{"compound": "InGa3N3Sb", "space_group": "P3m1", "method": "PET-MAD-S 1.6 (machine-learned potential)", "lowest zone-center optical phonon frequency (negative if imaginary) [cm⁻¹]": 36.51}
{"compound": "Al4Bi3Sb", "space_group": "I4mm, tetragonal", "method": "r²SCAN", "remark": "doubtful: it relaxed to a cell whose proportions differ from the given one's by over 8%", "B0 [GPa]": 18}
{"compound": "ZrTiPd2", "space_group": "P4/mmm, tetragonal", "method": "LDA", "remark": "doubtful: it includes the strain energy of another functional's geometry", "ΔEf [eV atom⁻¹]": -0.58}
{"compound": "BaPbSn2O6", "space_group": "Amm2, orthorhombic", "system": "+1% (001) biaxial strain, out-of-plane dimension fixed", "method": "PBEsol", "CBM effective mass [mₑ]": 0.36}
{"compound": "VTa3B4", "space_group": "Pmm2, orthorhombic", "method": "PBEsol", "ΔEf [eV atom⁻¹]": -0.85}
{"compound": "MnPd8", "space_group": "I4/mmm, tetragonal", "system": "-1.5% (110) biaxial strain, out-of-plane dimension fixed", "method": "r²SCAN", "magnetic moment per atom [μ_B/atom]": 0.75}
{"compound": "WMoRu5Ag", "space_group": "Amm2", "method": "r²SCAN", "atomic volume [Å³ per atom]": 14.4}
{"compound": "Fe3As", "space_group": "P6_3/mmc, hexagonal", "system": "parallel spin alignment", "method": "WC", "magnetic moment per atom [μ_B/atom]": 1.57}
{"compound": "CoNi3Cu4", "space_group": "Cmm2, orthorhombic", "method": "LDA", "magnetic moment per atom [μ_B/atom]": 0.31}
{"compound": "C6H7NO3", "space_group": "P2_1/m, monoclinic", "system": "3 GPa", "method": "r2SCAN+D3(BJ)", "remark": "doubtful", "hole effective mass (harmonic mean over directions) [mₑ]": 2.023}
{"compound": "IrNi3Si2", "space_group": "P-6m2", "method": "LDA", "remark": "doubtful: it includes the strain energy of another functional's geometry", "ΔEf [eV atom⁻¹]": -0.48}
{"compound": "ZrTi7Au2Ag2", "space_group": "I4mm", "system": "+2.25% biaxial strain in the (001) plane, other dimensions held", "method": "PBEsol", "DOS within ~0.4 eV of EF [states/eV per atom]": 0.790, "energy difference ΔE with respect to the unstrained lattice [meV atom⁻¹]": 12.69, "direction-averaged in-plane stress σip (positive for tension) [GPa]": 5.481}